{"compound": "initially bare β-Si3N4(10-10), then modified (2 N replaced by 3 O: 3.0 per nm²)", "system": "recoil ejection of SiO3 from the surface, kick along the outward normal to the group SiO3 as a whole with ligands that it shared with its neighbours, which has 1 Si-N and 3 O-Si bonds to the surface and whose Si lies 1.04 Å below the highest atom, 1.32 nm² cell at 0 K, one trajectory after a recoil of 27.13 eV", "method": "r2SCAN molecular dynamics", "outward normal displacement Δz of SiO₃ at 66.2 fs [angstrom]": 3.56, "outward normal displacement Δz of SiO₃ at 78.61 fs [angstrom]": 4.01, "outward normal displacement Δz of SiO₃ at 93.87 fs [angstrom]": 4.51, "outward normal displacement Δz of SiO₃ at 110.17 fs [angstrom]": 5.03}